DFT results

formula & symmetry & method & optical absorption edge taken at α = 1 μm⁻¹ [eV] \\
\hline
TaTe4I & P-1 & r2SCAN with independent particles and HSE06's gap, where absorption reaches 1 per μm & 0.82 \\